Simulation summary

Al3In2PAs4 (#119)
functional: LDA
volume: 23.8 Å³/atom